Relaxed structures from a DFT study of one N2 molecule in amorphous Na2Si2O5

They can include metastable forms, forms that only their symmetry keeps from distorting, and reference structures, such as a clean host or a free molecule. Many lattices were held, and may come from another functional. Learned potentials proposed many of the starting structures, and made any amorphous part.

A cell of the film with one added N2 (2 N, 24 Na, 60 O and 24 Si atoms), relaxed in r2SCAN+rVV10:
110
Lattice="10.5863 -0.2178 0.1913 -0.2059 11.5864 0.1078 0.2022 0.1109 12.012" pbc="T T T"
O 6.294 1.438 0.191
O 4.774 3.482 0.642
Na 1.034 5.83 0.572
O 2.265 0.599 0.843
O 9.855 2.385 0.919
Si 9.092 3.747 1.037
O 7.444 3.637 1.106
Na 3.906 10.818 1.061
Si 4.195 4.967 1.199
O 3.818 8.184 1.301
O 9.164 9.72 1.432
Na 10.356 0.249 1.454
O 2.675 4.801 1.661
Na 2.793 2.521 1.774
O 5.235 5.45 2.283
O 8.678 7.245 2.305
O 9.432 4.609 2.447
N 8.157 0.829 2.55
O 1.598 7.861 2.724
Si 8.798 8.877 2.699
N 7.226 1.369 2.822
Si 3.213 8.235 2.825
Na 6.071 3.554 3.045
Na 6.115 7.211 3.109
O 3.207 9.862 3.106
Si 9.018 5.958 3.232
O 7.397 9.199 3.483
O 4.018 2.846 3.663
Na 3.528 5.175 3.919
O 3.997 7.453 3.938
Si 0.533 7.966 3.947
O 9.993 8.898 3.866
O 7.711 5.739 4.176
O 10.32 6.314 4.162
O 5.379 10.575 4.343
O 3.28 0.367 4.459
Si 3.78 10.5 4.497
Na 10.511 3.58 4.725
Si 6.83 9.991 4.842
Si 3.847 1.845 4.858
O 7.791 11.282 5.058
O 6.89 3.491 5.157
O 9.912 1.579 5.449
O 1.152 8.229 5.394
Si 7.611 4.919 5.606
O 5.226 1.525 5.695
O 3.366 9.626 5.777
O 2.745 2.372 5.95
Si 8.84 0.592 6.065
O 6.719 9.029 6.1
O 1.333 4.558 6.19
Na 4.671 7.743 6.152
Na 1.146 0.584 6.271
Si 6.408 2.413 6.29
O 8.988 4.68 6.29
O 4.007 4.701 6.351
O 6.431 5.71 6.481
Na 9.735 9.244 6.456
Na 0.128 6.306 6.628
Si 2.094 8.957 6.618
Si 2.631 3.836 6.673
O 7.604 1.496 6.85
O 1.228 10.084 7.311
O 9.133 11.163 7.278
Si 5.294 4.881 7.373
Na 10.15 3.087 7.468
O 2.679 7.809 7.545
O 5.917 3.348 7.558
Na 7.302 7.55 7.766
O 9.502 7.602 7.851
Na 7.089 10.598 7.975
O 3.341 0.891 8.315
O 0.749 1.64 8.3
O 2.721 3.488 8.307
O 4.934 5.593 8.72
Si 2.182 1.993 8.81
Na 7.626 2.623 9.028
O 4.831 10.343 9.024
Na 2.644 6.194 9.056
Na 10.392 10.809 9.052
Si 4.231 0.094 9.393
Si 9.776 7.376 9.395
O 0.28 6.265 9.464
Na 1.948 9.052 9.471
O 9.492 3.688 9.553
O 7.025 8.951 9.593
O 5.391 1.127 9.911
Na 4.493 3.568 9.997
O 8.544 6.343 10.011
O 8.033 0.557 10.174
O 10.206 8.645 10.249
Si 5.688 9.495 10.201
Si 9.624 5.083 10.256
O 2.356 2.02 10.456
Na 6.336 6.112 10.455
Na 10.042 1.738 10.627
O 6.647 3.789 10.64
O 3.046 11.156 10.708
O 4.723 8.362 10.796
Si 6.635 0.589 10.899
O 0.436 11.576 11.12
Na 8.634 9.997 11.221
Si 2.087 0.587 11.323
O 2.245 7.654 11.399
O 5.925 10.633 11.42
Si 3.758 7.585 11.848
O 9.777 4.951 11.906
O 4.41 6.072 11.853
Na 0.598 9.273 12.031
Si 6.479 3.208 12.089

A cell of the film with one added N2 (2 N, 24 Na, 60 O and 24 Si atoms), relaxed in r2SCAN+rVV10:
110
Lattice="10.5863 -0.2178 0.1913 -0.2059 11.5864 0.1078 0.2022 0.1109 12.012" pbc="T T T"
O 6.279 1.373 0.245
Na 1.021 5.813 0.598
O 4.756 3.459 0.655
O 2.515 0.613 0.802
O 9.833 2.394 0.87
Si 9.055 3.736 1.043
Na 9.773 0.236 1.081
Na 4.044 10.823 1.116
O 7.416 3.564 1.171
Si 4.204 4.953 1.214
O 3.838 8.184 1.299
O 9.058 9.644 1.357
O 2.684 4.807 1.683
Na 2.784 2.516 1.809
O 5.257 5.427 2.291
O 8.608 7.198 2.301
O 9.411 4.581 2.457
O 1.617 7.86 2.72
Si 8.75 8.831 2.659
Si 3.23 8.242 2.823
N 0.435 0.301 2.903
Na 6.122 3.546 3.094
Na 6.119 7.194 3.115
O 3.225 9.867 3.107
Si 9 5.933 3.238
O 7.385 9.216 3.469
O 4.059 2.872 3.679
O 9.963 8.843 3.797
Na 3.556 5.184 3.936
O 4.016 7.463 3.94
Si 0.53 7.955 3.92
N 0.496 11.574 4.042
O 10.328 6.295 4.133
O 7.712 5.719 4.207
O 5.393 10.608 4.338
O 3.326 0.394 4.438
Si 3.796 10.518 4.491
Na 10.513 3.646 4.747
Si 6.868 10.071 4.809
Si 3.857 1.869 4.866
O 7.817 11.398 4.946
O 6.925 3.481 5.217
O 1.128 8.269 5.368
O 9.87 1.706 5.555
O 5.211 1.552 5.737
Si 7.627 4.924 5.653
O 3.364 9.649 5.77
O 2.725 2.388 5.932
Si 8.82 0.639 6.059
Na 4.691 7.794 6.148
O 6.795 9.133 6.092
O 1.358 4.599 6.181
Na 1.115 0.598 6.33
Si 6.401 2.415 6.342
O 9.008 4.734 6.338
O 4.031 4.693 6.353
Na 9.745 9.249 6.428
O 6.437 5.719 6.513
Na 0.171 6.342 6.644
Si 2.088 8.972 6.604
Si 2.639 3.851 6.666
O 7.557 1.449 6.902
O 9.13 11.162 7.223
O 1.236 10.09 7.327
Si 5.296 4.888 7.399
Na 10.182 3.127 7.482
O 2.669 7.802 7.508
O 5.927 3.361 7.605
Na 7.329 7.578 7.73
O 9.526 7.622 7.852
Na 7.093 10.602 7.965
O 3.394 0.937 8.287
O 0.772 1.64 8.333
O 2.718 3.506 8.298
O 4.918 5.591 8.745
Si 2.216 2.004 8.811
O 4.841 10.337 8.979
Na 7.638 2.595 9.07
Na 2.639 6.199 9.053
Na 10.372 10.814 9.071
Si 4.256 0.097 9.358
Si 9.788 7.382 9.395
O 0.276 6.268 9.486
Na 1.987 9.064 9.474
O 9.488 3.702 9.557
O 6.989 8.908 9.569
O 5.443 1.093 9.904
Na 4.497 3.549 10.027
O 8.539 6.362 10
O 10.213 8.654 10.25
Si 5.652 9.468 10.167
O 8.085 0.523 10.271
Si 9.605 5.095 10.267
O 2.415 2.034 10.45
Na 6.34 6.069 10.46
Na 10.135 1.785 10.585
O 3.04 11.139 10.627
O 6.661 3.733 10.69
O 4.662 8.355 10.758
Si 6.652 0.548 10.93
Na 8.503 9.799 11.172
O 0.494 11.623 11.192
Si 2.171 0.6 11.344
O 2.226 7.631 11.43
O 5.926 10.585 11.4
O 9.706 4.969 11.922
O 4.421 6.067 11.869
Si 3.747 7.572 11.855
Na 0.608 9.337 12.021
Si 6.46 3.15 12.135

A cell of the film with one added N2 (2 N, 24 Na, 60 O and 24 Si atoms), relaxed in r2SCAN+rVV10:
110
Lattice="10.5863 -0.2178 0.1913 -0.2059 11.5864 0.1078 0.2022 0.1109 12.012" pbc="T T T"
O 6.3 1.405 0.231
N 6.997 6.893 0.393
N 6.969 8.005 0.419
Na 1.028 5.828 0.595
O 4.789 3.479 0.65
O 2.234 0.596 0.829
O 9.869 2.375 0.976
Si 9.095 3.73 1.077
Na 3.881 10.819 1.058
O 7.45 3.587 1.151
Si 4.213 4.968 1.204
O 3.811 8.184 1.296
Na 10.398 0.291 1.55
O 9.278 9.776 1.544
O 2.689 4.804 1.655
Na 2.772 2.524 1.753
O 5.243 5.435 2.308
O 8.845 7.272 2.368
O 9.447 4.614 2.474
O 1.612 7.814 2.759
Si 3.221 8.225 2.825
Si 8.893 8.9 2.784
Na 6.068 3.487 3.022
O 3.169 9.851 3.106
Na 6.13 7.197 3.164
Si 9.078 5.962 3.282
O 7.454 9.181 3.506
O 4.012 2.826 3.639
Na 3.545 5.172 3.921
O 4.029 7.468 3.941
Si 0.586 7.927 4.014
O 10.055 8.886 3.985
O 7.742 5.78 4.194
O 10.367 6.273 4.248
O 5.372 10.575 4.259
O 3.269 0.361 4.448
Si 3.778 10.498 4.476
Na 10.524 3.624 4.709
Si 3.832 1.839 4.843
Si 6.847 10.075 4.784
O 7.768 11.421 4.875
O 6.868 3.516 5.126
O 9.933 1.627 5.395
O 1.232 8.17 5.45
Si 7.591 4.935 5.606
O 5.218 1.532 5.677
O 3.394 9.646 5.781
Si 8.838 0.629 5.949
O 2.725 2.366 5.929
O 6.751 9.177 6.092
Na 1.118 0.572 6.238
O 1.317 4.559 6.188
Na 4.723 7.803 6.155
Si 6.407 2.422 6.256
O 3.991 4.678 6.327
O 8.947 4.677 6.322
Na 9.784 9.219 6.447
O 6.399 5.731 6.468
Si 2.61 3.826 6.663
Na 0.098 6.279 6.662
Si 2.145 8.964 6.651
O 7.617 1.51 6.794
O 9.125 11.157 7.13
O 1.24 10.079 7.315
Na 10.134 3.073 7.441
Si 5.27 4.872 7.35
O 5.925 3.35 7.532
O 2.767 7.857 7.603
Na 7.324 7.641 7.716
O 9.517 7.612 7.874
Na 7.098 10.684 7.97
O 3.32 0.903 8.31
O 0.716 1.619 8.274
O 2.688 3.477 8.294
O 4.892 5.541 8.711
Si 2.141 1.985 8.796
Na 7.639 2.621 9.007
O 4.808 10.371 9.006
Na 10.337 10.805 9
Na 2.65 6.207 9.081
Si 4.196 0.103 9.395
Si 9.766 7.368 9.42
O 0.28 6.265 9.495
O 6.998 8.976 9.546
Na 1.947 9.059 9.502
O 9.514 3.676 9.551
O 5.339 1.145 9.945
Na 4.503 3.494 9.971
O 8.539 6.312 9.998
O 7.989 0.566 10.152
Si 5.663 9.506 10.17
Si 9.628 5.065 10.268
Na 6.325 5.988 10.349
O 10.167 8.633 10.294
O 2.301 2.012 10.444
Na 10.022 1.744 10.658
O 6.67 3.73 10.656
O 2.995 11.149 10.69
O 4.682 8.379 10.764
Si 6.602 0.591 10.904
O 0.386 11.57 11.119
Si 2.039 0.578 11.311
Na 8.671 10.066 11.3
O 2.238 7.631 11.408
O 5.888 10.637 11.399
Si 3.759 7.582 11.84
O 9.757 4.924 11.922
O 4.435 6.079 11.858
Si 6.492 3.176 12.114
Na 0.607 9.273 12.056

A cell of the film with one added N2 (2 N, 24 Na, 60 O and 24 Si atoms), relaxed in r2SCAN+rVV10:
110
Lattice="10.5863 -0.2178 0.1913 -0.2059 11.5864 0.1078 0.2022 0.1109 12.012" pbc="T T T"
O 6.237 1.411 0.216
O 4.774 3.508 0.704
O 2.282 0.594 0.788
O 9.845 2.377 0.955
Na 1.04 6.041 0.971
O 7.442 3.584 1.108
Si 9.084 3.741 1.053
Na 3.934 10.856 1.098
Si 4.292 5.011 1.311
O 3.856 8.235 1.326
Na 10.366 0.276 1.492
O 9.197 9.76 1.467
Na 2.79 2.562 1.745
O 2.79 4.925 1.856
O 8.688 7.271 2.318
O 5.398 5.43 2.357
O 9.392 4.618 2.467
O 1.604 7.827 2.721
Si 8.817 8.902 2.72
Si 3.214 8.25 2.833
Na 6.175 3.452 3.039
Na 6.13 7.283 3.106
O 3.124 9.873 3.118
Si 8.995 5.975 3.247
O 7.414 9.24 3.485
O 4.104 2.817 3.612
O 4.021 7.494 3.949
O 10.011 8.889 3.891
Na 3.704 5.19 4.006
Si 0.547 7.948 3.956
O 7.712 5.798 4.221
O 10.327 6.3 4.154
O 5.337 10.604 4.258
O 3.251 0.393 4.442
Si 3.744 10.526 4.478
O 7.929 -0.113 4.765
Si 3.843 1.863 4.825
Na 10.524 3.676 4.763
Si 6.819 10.117 4.779
O 6.86 3.533 5.172
O 9.893 1.669 5.407
O 1.179 8.198 5.396
Si 7.587 4.957 5.634
O 5.184 1.559 5.733
O 2.686 2.424 5.838
O 3.354 9.674 5.779
Si 8.804 0.662 5.956
O 6.735 9.209 6.081
Na 1.086 0.578 6.172
Na 4.696 7.85 6.153
Si 6.384 2.445 6.3
O 1.308 4.597 6.285
O 8.952 4.708 6.338
O 3.992 4.699 6.353
Na 9.707 9.218 6.418
O 6.396 5.755 6.493
Si 2.088 8.983 6.613
Si 2.612 3.832 6.668
Na 0.095 6.328 6.708
O 7.591 1.526 6.83
O 9.095 11.167 7.111
O 1.17 10.086 7.27
Si 5.269 4.908 7.382
Na 10.14 3.1 7.48
O 5.914 3.381 7.576
O 2.705 7.87 7.559
Na 7.256 7.649 7.726
O 9.431 7.632 7.868
Na 7.088 10.69 7.982
O 3.322 0.766 8.231
O 0.726 1.59 8.225
O 2.758 3.369 8.257
Si 2.178 1.882 8.72
O 4.895 5.596 8.735
Na 7.643 2.663 9.029
Na 2.645 6.252 9.03
O 4.846 10.302 9.011
Na 10.307 10.797 8.973
Si 4.19 0.018 9.367
O 0.241 6.309 9.448
Si 9.71 7.398 9.411
Na 1.895 9.041 9.482
O 9.514 3.701 9.598
O 7.054 8.974 9.591
O 5.304 1.088 9.926
Na 4.51 3.481 9.897
O 8.515 6.344 10.054
O 7.969 0.589 10.154
Si 5.702 9.477 10.2
Si 9.627 5.107 10.291
O 10.164 8.665 10.257
O 2.364 1.874 10.354
Na 6.307 6.073 10.463
Na 10.024 1.726 10.653
O 6.606 3.743 10.652
O 2.988 11.039 10.656
N 2.207 4.697 10.798
O 4.746 8.331 10.793
Si 6.578 0.588 10.899
O 0.389 11.543 11.127
Si 2.067 0.507 11.283
Na 8.645 10.05 11.253
O 5.911 10.62 11.42
O 2.265 7.658 11.478
N 1.954 4.023 11.648
O 9.775 4.968 11.944
Si 3.792 7.597 11.888
O 4.486 6.11 11.965
Na 0.587 9.276 12.017
Si 6.449 3.184 12.111

A cell of the film with one added N2 (2 N, 24 Na, 60 O and 24 Si atoms), relaxed in r2SCAN+rVV10:
110
Lattice="11.727 -0.1606 0.0429 -0.1636 11.0935 -0.3904 0.0427 -0.3998 11.1736" pbc="T T T"
Si 6.035 8.608 -0.184
O 5.522 1.473 -0.013
O 4.494 8.388 0.193
O 6.297 5.562 0.517
Na 0.069 10.571 0.476
Na 0.751 7.028 0.699
Na 9.6 7.569 0.979
O 6.998 8.497 1.144
Na 10.867 2.731 1.26
O 1.015 1.624 1.385
Na 7.782 3.824 1.408
Na 2.077 4.567 1.418
Si 3.715 8.105 1.601
O 3.597 1.379 1.715
Si 5.234 1.668 1.671
O 2.833 6.8 1.659
O 11.609 4.867 1.792
O 5.565 3.203 1.921
O 11.402 8.59 1.937
O 2.921 9.505 1.926
Na 4.863 5.406 2.085
O 6.089 0.609 2.465
Si 2.165 1.641 2.481
O 4.91 8.043 2.738
Si 6.526 8.306 2.736
O 9.463 6.163 2.81
Na 8.2 0.225 2.943
O 9.084 2.359 2.947
Si 10.947 5.434 3.099
O 2.26 3.06 3.278
O 6.979 6.805 3.27
Si 2.413 10.051 3.354
Si 11.588 8.29 3.494
O 1.927 0.413 3.558
O 7.076 9.471 3.639
O 0.094 6.799 3.745
O 7.908 4.467 4.009
O 4.061 4.896 4.027
Si 8.275 6.092 3.956
O 1.375 8.987 3.997
N 10.493 0.417 4.191
Na 5.909 3.402 4.187
Si 9.157 3.359 4.155
O 10.517 4.296 4.243
Na 2.368 6.607 4.385
Na 5.701 0.102 4.516
Si 3.216 3.63 4.535
O 3.556 10.189 4.506
O 10.592 8.886 4.567
N 11.242 0.899 4.859
Na 5.296 6.437 5.006
O 4.086 2.436 5.15
Na 8.546 9.023 5.218
O 8.595 6.648 5.393
O 2.112 4.33 5.548
O 9.001 2.75 5.686
Na 0.413 10.194 5.782
O 3.934 7.915 5.907
Si 3.872 9.477 5.956
Na 10.641 7.382 6.294
O 5.252 10.333 6.321
O 7.621 0.637 6.531
Na 9.924 4.873 6.703
O 0.343 5.896 6.776
Si 8.148 2.136 6.928
Si 1.222 4.602 6.853
Na 3.91 1.366 7.047
O 5.595 5.459 6.996
O 2.773 10.124 7.029
O 6.816 3.045 7.076
O 0.34 3.217 7.106
Si 6.688 10.585 7.067
Na 7.301 7.01 7.334
O 7.574 9.309 7.282
O 11.405 8.982 7.702
Si 5.907 4.173 7.843
Na 3.791 6.621 7.757
O 0.183 0.605 7.858
O 2.284 4.738 8.161
O 9.322 6.646 8.172
Si 0.585 2.114 8.259
O 9.077 2.07 8.257
O 4.558 3.347 8.383
Na 0.722 7.274 8.54
O 2.21 2.158 8.589
Si 11.562 10.267 8.622
Na 9.263 8.763 8.677
Si 2.68 9.691 8.655
O 6.467 0.31 8.848
O 2.738 8.155 8.891
Si 3.035 3.562 9.019
O 10.06 4.364 9.006
O 6.769 4.547 9.186
O 1.353 10.436 9.313
O 3.904 10.589 9.331
Si 9.858 2.858 9.53
Si 9.854 5.929 9.491
O 11.425 2.306 9.611
O 10.429 10.459 9.734
O 6.552 7.137 9.857
Si 5.581 -0.164 10.142
Na 8.588 0.425 10.254
O 11.058 6.622 10.262
O 6.286 9.688 10.344
Si 7.054 5.632 10.387
O 3.094 3.633 10.587
O 8.647 5.798 10.631
Na 2.516 1.222 10.802
Na 5.334 3.346 10.848
O 9.119 2.531 10.883

A cell of the film with one added N2 (2 N, 24 Na, 60 O and 24 Si atoms), relaxed in r2SCAN+rVV10:
110
Lattice="11.727 -0.1606 0.0429 -0.1636 11.0935 -0.3904 0.0427 -0.3998 11.1736" pbc="T T T"
Si 5.805 8.487 -0.136
O 5.574 1.429 0.045
O 4.286 8.201 0.285
Na 0.16 10.528 0.287
O 6.506 5.461 0.576
Na 0.822 6.937 0.591
N 8.946 10.819 0.713
Na 9.739 7.391 0.918
N 9.095 9.74 0.944
O 6.77 8.378 1.179
Na 10.875 2.671 1.324
O 1.062 1.586 1.371
Na 7.794 3.731 1.517
Na 2.106 4.524 1.524
Si 5.262 1.642 1.725
Si 3.581 8.007 1.742
O 3.632 1.282 1.791
O 11.631 4.864 1.82
O 11.528 8.538 1.784
O 5.525 3.195 1.943
O 2.685 6.722 1.861
O 2.858 9.453 2.014
Na 4.927 5.371 2.13
O 6.186 0.663 2.542
Si 2.174 1.58 2.504
O 9.392 6.044 2.719
Si 6.412 8.213 2.789
O 4.799 7.913 2.851
O 9.232 2.221 3.109
Si 10.913 5.437 3.092
O 2.273 2.996 3.313
O 6.914 6.709 3.317
Na 8.17 0.217 3.38
Si 11.516 8.359 3.364
Si 2.33 10.026 3.421
O 1.847 0.395 3.614
O 6.947 9.386 3.685
O -0.082 6.885 3.754
Si 8.258 6.01 3.923
O 7.958 4.368 4.034
O 4.038 4.825 4.097
O 1.239 9.013 4.053
Si 9.244 3.302 4.244
Na 5.979 3.376 4.187
O 10.409 9.087 4.241
O 10.556 4.311 4.278
Na 5.505 0.223 4.529
Si 3.309 3.473 4.543
Na 2.218 6.643 4.524
O 3.499 10.143 4.533
O 4.246 2.242 4.976
Na 5.186 6.433 5.056
Na 8.471 8.906 5.183
O 8.69 6.607 5.312
Na 0.023 10.6 5.448
O 9.096 2.74 5.796
O 2.33 3.868 5.806
O 3.94 7.945 6.031
Si 3.865 9.505 6
Na 10.805 7.443 6.052
O 5.245 10.389 6.312
O 0.747 6.006 6.476
O 7.676 0.615 6.603
Na 10.191 4.869 6.642
Si 1.425 4.644 6.874
Na 3.801 1.439 7.002
Si 8.176 2.126 6.995
O 5.653 5.459 7.016
O 2.79 10.219 7.038
O 6.829 3.023 7.081
Si 6.681 10.55 7.078
Na 7.445 6.911 7.249
O 7.518 9.23 7.234
O 0.289 3.489 7.256
O 11.418 9.168 7.429
O 0.174 0.817 7.745
Si 5.94 4.162 7.854
O 9.592 6.707 7.97
Na 3.989 6.767 7.985
O 2.375 4.869 8.247
Si 0.559 2.284 8.301
O 9.041 2.064 8.365
O 4.574 3.353 8.382
Na 0.726 7.388 8.362
Si 11.541 10.406 8.422
Na 9.315 8.816 8.498
O 2.18 2.294 8.632
Si 2.641 9.806 8.644
O 6.487 0.206 8.911
O 2.703 8.278 8.937
O 9.943 4.4 8.978
Si 3.088 3.64 9.072
O 6.8 4.505 9.207
O 1.278 10.552 9.212
Si 9.907 6 9.363
O 10.381 10.539 9.507
Si 9.821 2.919 9.59
O 3.986 -0.355 9.746
O 11.396 2.389 9.669
O 6.274 7.012 9.888
Si 5.529 -0.193 10.182
Na 8.553 0.537 10.219
O 11.149 6.572 10.166
Si 7.06 5.625 10.386
O 8.614 6.097 10.403
O 6.032 9.557 10.386
O 3.185 3.687 10.64
Na 2.534 1.284 10.805
Na 5.428 3.302 10.882
O 9.115 2.623 10.963

A cell of the film with one added N2 (2 N, 24 Na, 60 O and 24 Si atoms), relaxed in r2SCAN+rVV10:
110
Lattice="11.727 -0.1606 0.0429 -0.1636 11.0935 -0.3904 0.0427 -0.3998 11.1736" pbc="T T T"
Si 5.955 8.5 -0.205
O 5.477 1.402 0.037
O 4.429 8.256 0.232
Na -0.132 10.665 0.431
O 6.386 5.418 0.487
Na 0.856 7.306 0.679
N 8.858 0.107 0.896
Na 9.492 7.57 1.003
O 6.938 8.365 1.113
O 0.991 1.635 1.373
Na 7.718 3.641 1.413
Na 10.745 2.549 1.459
Si 5.183 1.641 1.704
Na 2.301 4.606 1.718
Si 3.683 8.076 1.667
O 3.554 1.291 1.788
O -0.051 4.967 1.775
O 2.765 6.802 1.778
O 5.427 3.2 1.902
O 11.327 8.592 1.859
O 2.893 9.484 1.957
Na 5.06 5.412 2.154
Si 2.104 1.603 2.505
O 6.106 0.717 2.588
O 9.411 6.038 2.741
Si 6.52 8.191 2.712
O 4.895 8.008 2.779
O 9.183 2.158 3.116
Si 10.92 5.385 3.079
Na 8.213 0.142 3.181
O 6.932 6.67 3.24
O 2.218 2.992 3.345
Si 11.47 8.307 3.425
Si 2.308 10.028 3.362
O 1.78 0.373 3.564
O 7.101 9.338 3.607
O -0.031 6.819 3.718
Si 8.241 5.953 3.913
O 7.897 4.321 3.972
O 4.03 4.851 3.955
O 1.246 8.974 3.971
Na 5.866 3.21 4.198
Si 9.179 3.256 4.231
O 10.503 4.257 4.241
Na 5.674 -0.173 4.444
Na 2.301 6.65 4.365
O 10.425 8.951 4.421
O 3.447 10.162 4.509
Si 3.169 3.644 4.566
Na 5.238 6.369 5.034
O 3.989 2.503 5.31
O 8.575 6.523 5.347
Na 8.451 8.886 5.257
O 2.059 4.476 5.47
Na 0.118 10.407 5.557
O 8.985 2.74 5.79
O 3.85 7.866 5.866
Si 3.83 9.431 5.938
Na 10.643 7.407 6.202
O 5.254 10.243 6.202
O 7.607 0.564 6.546
Na 9.857 4.909 6.653
Si 1.175 4.624 6.798
O 0.253 5.885 6.772
Si 8.087 2.067 6.983
O 0.369 3.19 7.002
O 5.574 5.406 7.006
Na 4.014 1.311 7.137
O 6.712 2.936 7.086
O 2.842 10.107 7.068
Si 6.628 10.516 7.06
O 7.47 9.21 7.268
Na 7.334 6.925 7.386
O 11.457 9.007 7.506
O 0.18 0.619 7.774
Na 3.785 6.608 7.757
Si 5.894 4.128 7.861
O 2.239 4.738 8.109
Si 0.577 2.112 8.185
O 9.452 6.768 8.19
O 8.963 1.997 8.335
Na 0.655 7.325 8.446
O 4.536 3.39 8.524
Si 11.599 10.233 8.504
O 2.191 2.164 8.581
Na 9.133 8.928 8.705
Si 2.692 9.651 8.669
O 6.284 0.241 8.786
O 9.918 4.316 8.873
O 2.709 8.109 8.905
Si 2.966 3.585 9.015
O 6.86 4.502 9.13
O 1.358 10.42 9.236
Si 9.893 5.876 9.429
O 3.845 10.547 9.438
O 11.402 2.364 9.516
Si 9.772 2.818 9.52
O 10.528 10.377 9.652
O 6.459 7.018 9.844
Si 5.554 -0.22 10.164
O 11.233 6.237 10.227
O 6.164 9.564 10.322
Si 7.096 5.56 10.361
O 2.843 3.735 10.586
O 8.676 5.878 10.563
Na 0.377 4.351 10.73
Na 2.484 1.122 10.803
Na 5.224 3.309 10.866
O 9.268 2.755 10.997
N 8.428 0.155 11.169

A cell of the film with one added N2 (2 N, 24 Na, 60 O and 24 Si atoms), relaxed in r2SCAN+rVV10:
110
Lattice="11.727 -0.1606 0.0429 -0.1636 11.0935 -0.3904 0.0427 -0.3998 11.1736" pbc="T T T"
Si 6.002 8.549 -0.275
O 5.524 1.355 0.043
N 0.087 4.199 0.148
O 4.47 8.484 0.2
Na 10.533 1.593 0.34
O 6.24 5.415 0.369
Na 0.283 10.325 0.468
Na 0.742 7.095 0.812
Na 9.503 7.571 0.965
O 6.99 8.343 1.025
Na 7.767 3.773 1.333
O 1.019 1.524 1.362
Na 2.423 4.686 1.533
Si 3.73 8.194 1.62
Si 5.276 1.611 1.708
O 2.879 6.878 1.705
O 3.627 1.307 1.794
O 5.562 3.156 1.924
O 11.299 8.547 2.013
O 2.848 9.54 1.965
Na 5.025 5.376 2.076
O 0.281 5.35 2.342
Si 2.172 1.562 2.472
O 6.154 0.619 2.567
Si 6.576 8.229 2.626
Na 11.616 2.964 2.682
O 4.945 8.207 2.739
O 9.421 6.118 2.788
O 9.385 2.328 2.893
Na 8.318 0.201 2.962
O 6.872 6.674 3.144
O 2.127 3.01 3.24
Si 10.905 5.642 3.398
Si 2.333 10.061 3.405
O 7.284 9.327 3.491
O 1.833 0.417 3.602
Si 11.407 8.509 3.604
O 7.853 4.352 3.854
O 3.908 4.875 3.866
Si 8.168 5.995 3.873
O 1.269 9.026 4.038
Si 9.143 3.316 4.098
Na 5.637 10.799 4.061
Na 5.796 3.265 4.246
Na 2.186 6.618 4.203
O 11.411 6.938 4.241
O 10.427 4.349 4.36
Si 3.056 3.675 4.498
O 10.473 9.387 4.524
O 3.484 10.209 4.539
Na 5.144 6.408 4.917
O 3.872 2.518 5.213
O 8.457 6.563 5.315
Na 8.504 8.963 5.258
O 1.931 4.462 5.428
O 8.875 2.614 5.539
O 3.752 7.848 5.802
Na 0.364 10.281 5.819
Si 3.806 9.404 5.949
O 5.258 10.128 6.258
O 7.493 0.565 6.449
Na 10.597 7.419 6.386
Na 9.765 4.911 6.709
Si 7.989 2.083 6.789
O 6.658 3.011 6.843
Si 1.145 4.568 6.839
O 5.488 5.424 6.88
O 0.2 5.814 6.897
Na 3.884 1.308 7.021
O 0.377 3.105 7.028
O 2.809 10.08 7.084
Si 6.639 10.522 7.056
Na 7.227 6.999 7.336
O 7.56 9.278 7.286
Si 5.822 4.131 7.708
Na 3.706 6.547 7.656
O 11.439 8.93 7.755
O 0.255 0.513 7.909
O 8.893 2.17 8.098
O 2.278 4.67 8.088
Si 0.521 2.058 8.249
O 9.276 6.754 8.174
O 4.518 3.28 8.308
Na 0.715 7.206 8.604
O 2.113 2.156 8.712
Si 2.746 9.598 8.697
Si -0.081 10.348 8.651
O 6.33 0.297 8.762
Na 9.154 8.943 8.832
O 2.769 8.053 8.887
Si 3.028 3.533 9.009
O 9.967 4.395 8.956
O 6.768 4.513 8.998
O 11.161 2.201 9.441
Si 9.63 2.868 9.402
O 1.439 10.342 9.371
O 3.95 10.47 9.41
Si 9.785 5.967 9.464
O 6.379 7.037 9.759
O 10.619 10.402 9.891
Si 5.644 -0.23 10.139
Si 6.976 5.556 10.26
O 10.974 6.615 10.31
O 6.358 9.602 10.261
O 3.214 3.629 10.569
O 8.544 5.828 10.562
Na 5.439 3.158 10.738
N 0.677 4.549 10.704
Na 2.636 1.138 10.802
O 8.93 2.593 10.772
